| formula | space group | functional | volume per atom [A^3/atom] |
|---|---|---|---|
| potassium copper telluride K13Cu15Te14 | P3, no. 143 | optB86b-vdW | 28 |